DFT results

formula; case; method; remark; electronic adsorption energy ΔE_ads, exothermic negative [eV]
XeF2 adsorbate on Si(111) with a complete Si–H termination layer; coverage 0.87 per nm², intact; rev-vdW-DF2//r²SCAN+rVV10; "not checked against measurements; at best metastable, as a reacted form is lower in r2SCAN+rVV10"; -0.19